crystal & space group & case & method & remark & result & observed \\
\hline
SSeZr & - & 2D sheet, bilayer, 180° twist, S on top of Zr & HSE06@PBE & - & computed band gap 1.4 eV & - \\
rock-salt AgCl & Fm-3m & - & PET-MAD-S 1.6+D3(BJ) (machine-learned potential) & - & E$_{form}$ -0.7 eV per atom & formation enthalpy = -127 kJ/mol (cubic, 293 K) \\
ordered In$_{0.5}$Ga$_{0.5}$Se$_{0.5}$Te$_{0.5}$ & - & 2D sheet & r2SCAN+rVV10 & doubtful & IP 5.7 eV & - \\
Ni2In-type MnNiSi & - & - & PBEsol & - & crystal density 7.058 g/cc; mean nearest-neighbour distance 2.345 Å; unit-cell edge length a 3.907 Å; length of lattice vector c 5.045 Å; mean interatomic distance between nickel and its 11 nearest neighbouring atoms 2.483 Å & a = 4.04, c = 5.38 Å (hexagonal Ni2In type, 1273 K) \\
ILuPTl & - & 2D sheet, two monolayers in the same orientation, thallium above lutetium & HSE06 & doubtful: the run may have ended in a false, metastable or unconverged electronic or spin state & IP 6.1 eV & - \\
PdFePtNi & Pmmm & - & PBEsol & doubtful: it includes the strain energy of another functional's geometry & E$_{form}$ -0.1 eV per atom & - \\
Ag4CoCuSn2 & Pm & 2 + 2 superlattice & PET-OMat-S (machine-learned potential) & - & E$_{form}$ 0.1 eV per atom & - \\
CdHgSeTe & Pmm2 & - & PBE & doubtful: it includes the strain energy of another functional's geometry & E$_{form}$ -0.4 eV per atom & - \\
CoGe$_{2}$LaNi & P4/mmm & 2/2 SL & PET-OMat-S (machine-learned potential) & - & K$_{0}$ 103 GPa & - \\
ordered SnSSe$_{0.75}$Te$_{0.25}$ & P3m1 & - & r2SCAN+rVV10 & - & D(E) averaged from about 0.4 eV below to about 0.4 eV above E$_{F}$ 0.128 states/eV per atom & - \\
CCr$_{2}$N$_{3}$Ti$_{2}$ & Cmmm & 1/1 SL & PBEsol & - & D(E) averaged from about 0.4 eV below to about 0.4 eV above E$_{F}$ 0.590 states/eV per atom; spin polarisation near the Fermi level 22.46 %; largest local magnetic moment (spin contribution) 1.485 μB & - \\
omeiite (As$_{2}$Os) & Pnnm & - & r2SCAN & - & electron effective mass 0.76 m_e & - \\